compound & symmetry & system & functional & remark & result \\
\hline
B₂Ta & P6/mmm & cobalt interstitial defect & RPBE on r2SCAN geometries & not checked against measurements; it pushes an atom of B off its site & impurity formation energy of Co with μ_Co = E_bulk(Co) 3.79 eV \\
an extra Mg atom in amorphous W2N & - & relaxed from the largest voids, mean over sites & PBEsol on r2SCAN geometries & not checked against measurements; a learned potential made the glass; the glass settled further at some sites & E_sol vs. bulk Mg -0.32 eV \\
CTa & Fm-3m & bound Cl–vacancy pair, with the vacancy on the C site,, Cl coordinated by 6 Ta and 12 C, vacancy formation energy included, Cl referenced to Cl₂ gas and removed C to elemental C & PBEsol on rescaled r2SCAN geometries & not checked against measurements & dissolution energy neglecting zero-point vibrations 3.09 eV; dissolution energy with r2SCAN zero-point correction 3.14 eV \\
amorphous SiOCN with 11% H (modelled as Si40O40N18C10H14) & - & one H2O molecule, at one cell's lowest site, centred 2.21 Å from the nearest atom of the undisturbed glass, closest contact H to O 1.85 Å & rev-vdW-DF2 on r2SCAN+rVV10 geometries & not checked against measurements; the glass is a bond-switching model; for the intact gas, which may also react with the glass & gas insertion energy E_ins (w.r.t. the free gas, negative for binding) -0.73 eV \\
p-OSG (SiCOH) with 2 CH3 per 3 Si (cell composition Si₂₇C₁₈O₄₅H₅₄) & - & one Kr atom, most stable location in one simulation box, center-to-nearest-atom distance in undisturbed glass: 2.85 Å, shortest contact: Kr···H 3.07 Å & PBE0-D3(BJ) on r2SCAN+rVV10 geometries & not checked against measurements; the glass is a bond-switching model & gas insertion energy E_ins (w.r.t. the free gas, negative for binding) -0.26 eV \\
NiSi & Pnma & substitutional tin impurity at the nickel site & r2SCAN & not checked against measurements & dissolution energy of Sn with elemental bulk Sn and Ni as reference states 4.48 eV \\
hydrogenated amorphous silicon carbonitride (SiCN:H) with 21% H (modelled as Si46N32C26H28) & - & one HCl molecule, at one cell's lowest site, centred 2.68 Å from the nearest atom of the undisturbed glass, closest contact H to N 1.68 Å & rev-vdW-DF2 on r2SCAN+rVV10 geometries & not checked against measurements; the glass is a bond-switching model; for the intact gas, which may also react with the glass & gas insertion energy E_ins (w.r.t. the free gas, negative for binding) -0.59 eV \\
an extra W atom in amorphous W39Si23N38 & - & relaxed from the largest voids, mean over sites & r2SCAN & not checked against measurements; a learned potential made the glass; the glass settled further at some sites & E_sol vs. bulk W 0.49 eV \\
interstitial Ru in PSG, P/Si = 0.125 & - & q = +1, midgap Fermi level, mean over the most stable site in each supercell & r2SCAN+rVV10 on r2SCAN geometries & not checked against measurements; the glass is a bond-switching model & E_sol vs. bulk Ru 4.27 eV; solution energy relative to an isolated Ru atom -2.40 eV \\
AlNTi₂ & P6₃/mmc & substitutional tungsten impurity at the aluminum site & PBEsol on r2SCAN geometries & not checked against measurements & dissolution energy of W with elemental bulk W and Al as reference states 1.70 eV \\
Al₃Ti & I4/mmm & substitutional zirconium impurity at the aluminum site, lowest-energy inequivalent site, rich limits bounded by the elemental phases or spontaneous vacancy formation, competing compounds not considered & optB86b-vdW on r2SCAN geometries & not checked against measurements & Zr impurity formation energy in the Ti-rich limit, referenced to bulk Zr -0.09 eV; Zr impurity formation energy in the Al-rich limit, referenced to bulk Zr 0.45 eV \\
amorphous SiC:H with a hydrogen content of 42 at.% (simulation cell Si₄₀C₄₄H₆₀) & - & one HCl molecule, lowest-energy interstitial site of one cell, centre 1.76 Å from the nearest pristine host atom, shortest nonbonded contact H···H 1.44 Å & rev-vdW-DF2 on r2SCAN+rVV10 geometries & not checked against measurements; the glass is a bond-switching model; for the intact gas, which may also react with the glass & gas insertion energy E_ins (w.r.t. the free gas, negative for binding) 0.34 eV \\
NZr & Fm-3m & substitutional tin impurity at the zirconium site, chemical potentials bounded by the elemental phases or spontaneous vacancy formation, competing compounds not considered & RPBE on r2SCAN geometries & not checked against measurements & Sn impurity formation energy in the Zr-rich limit, referenced to bulk Sn 5.57 eV; Sn impurity formation energy in the N-rich limit, referenced to bulk Sn 3.60 eV \\
extra Ru atom in porous OSG (SiCOH) with CH3:Si = 2:3 & - & charge state q = 0, lowest-energy site per supercell, averaged over supercells & PBEsol on r2SCAN geometries & not checked against measurements; the glass is a bond-switching model & E_sol vs. bulk Ru 4.40 eV; solution energy relative to an isolated Ru atom -3.37 eV \\
a-Al₂SiO₅ & - & one H2O molecule, most stable location in one simulation box, center-to-nearest-atom distance in undisturbed glass: 2.09 Å, shortest contact: H···O 1.47 Å & r2SCAN on r2SCAN+rVV10 geometries & not checked against measurements; a learned potential made the glass; bonds of the glass change; for the intact gas, which may also react with the glass & gas insertion energy E_ins (w.r.t. the free gas, negative for binding) -0.80 eV \\
RuSi & Pm-3m & interstitial H, most stable site, H next to 2 Ru and 2 Si, H taken from H2 gas & PBEsol on rescaled r2SCAN geometries & not checked against measurements & dissolution energy neglecting zero-point vibrations 1.63 eV; dissolution energy with r2SCAN zero-point correction 1.72 eV \\
amorphous SiO2 with one OH group to six Si (modelled as Si36O75H6) & - & one He atom, at one cell's lowest site, centred 3.2 Å from the nearest atom of the undisturbed glass, closest contacts He to O 3.20 Å and He to O 3.35 Å & r2SCAN+rVV10 & not checked against measurements; the glass is a bond-switching model & gas insertion energy E_ins (w.r.t. the free gas, negative for binding) -0.04 eV; ΔZPE of dissolution 0.01 eV \\
CoSi₂ & Fm-3m & tungsten interstitial defect & optB86b-vdW on r2SCAN geometries & not checked against measurements & impurity formation energy of W with μ_W = E_bulk(W) 0.86 eV \\
Ni & Fm-3m & carbon interstitial defect, FM order, most stable configuration, 6 Ni around C, relative to C in diamond & PBEsol on rescaled RPBE geometries & the same calculation in RPBE missed its lab check on heats of solution & dissolution energy neglecting zero-point vibrations 0.59 eV \\
AlRu & Pm-3m & substitutional silver impurity at the ruthenium site, chemical potentials bounded by the elemental phases or spontaneous vacancy formation, competing compounds not considered & PBEsol on r2SCAN geometries & not checked against measurements & Ag impurity formation energy in the Ru-rich limit, referenced to bulk Ag 0.45 eV; Ag impurity formation energy in the Al-rich limit, referenced to bulk Ag -0.81 eV \\
excess Cu atom in non-crystalline HfO₂ & - & q = -1, midgap Fermi level, mean over the most stable site in each supercell & HSE06 on r2SCAN geometries & not checked against measurements; a learned potential made the glass; charge or spin leaves the guest in some cells; the glass settled further in some cells & solution energy relative to an isolated Cu atom 0.46 eV \\
amorphous silicon oxycarbide with 9% C and no H (modelled as Si42C10O64) & - & one HF molecule, at one cell's lowest site, centred 2.61 Å from the nearest atom of the undisturbed glass, closest contact H to O 1.69 Å & PBE0-D3(BJ) on r2SCAN+rVV10 geometries & not checked against measurements; the glass is a bond-switching model; for the intact gas, which may also react with the glass & gas insertion energy E_ins (w.r.t. the free gas, negative for binding) -0.43 eV \\
AlN₂Ti & I4₁/amd & substitutional manganese impurity at the aluminum site, atomically ordered alloy & r2SCAN & not checked against measurements & dissolution energy of Mn with elemental bulk Mn and Al as reference states 1.27 eV \\
NiAl & Pm-3m & Zn on Ni's site & r2SCAN & not checked against measurements & dissolution energy of Zn with elemental bulk Zn and Ni as reference states 1.41 eV \\
Ir & Fm-3m & sulfur interstitial defect, lowest-energy site, S coordinated by 6 Ir, S from H₂S with H₂ released & PBEsol on rescaled r2SCAN geometries & not checked against measurements; the small cell strains the interstitial, raising its energy & dissolution energy neglecting zero-point vibrations 5.18 eV; dissolution energy with r2SCAN zero-point correction 5.14 eV \\
Zr & P6₃/mmc & ruthenium interstitial defect & RPBE on r2SCAN geometries & not checked against measurements & impurity formation energy of Ru with μ_Ru = E_bulk(Ru) 0.80 eV \\
TiSi2 & Fddd & Ag on Si's site & r2SCAN & not checked against measurements & dissolution energy of Ag with elemental bulk Ag and Si as reference states 2.40 eV \\
excess Cu atom in non-crystalline Na₂Si₂O₅ & - & q = +2, midgap Fermi level, mean over the most stable site in each supercell & HSE06 on r2SCAN geometries & not checked against measurements; a learned potential made the glass & solution energy relative to an isolated Cu atom -1.74 eV \\
excess Bi atom in non-crystalline Si₃N₄ & - & q = +1, midgap Fermi level, mean over the most stable site in each supercell & r2SCAN & not checked against measurements; a learned potential made the glass; the guest binds to a flaw of the glass in some cells & E_sol vs. bulk Bi 3.67 eV; solution energy relative to an isolated Bi atom 1.39 eV \\
AlSc & Pm-3m & bound F–vacancy pair, with the vacancy on the Al site,, F uptake from HF with H₂ evolution, at a site bordered by 1 Al and 4 Sc, counting the cost of creating the vacancy by moving one Al to its elemental phase & RPBE on rescaled r2SCAN geometries & not checked against measurements & dissolution energy neglecting zero-point vibrations 0.19 eV; dissolution energy with r2SCAN zero-point correction 0.13 eV \\
densified amorphous SiO2 & - & one HCl molecule, at one cell's lowest site, centred 2.38 Å from the nearest atom of the undisturbed glass, closest contact H to O 1.89 Å & r2SCAN+rVV10 & not checked against measurements; the glass is a bond-switching model; for the intact gas, which may also react with the glass & gas insertion energy E_ins (w.r.t. the free gas, negative for binding) 0.24 eV; ΔZPE of dissolution 0.07 eV \\
W2C & P-31m & Ag on W's site, rich limits set by the pure elements or spontaneous vacancies, ignoring other compounds & RPBE on r2SCAN geometries & not checked against measurements & Ag impurity formation energy in the W-rich limit, referenced to bulk Ag 2.44 eV; Ag impurity formation energy in the C-rich limit, referenced to bulk Ag 2.39 eV \\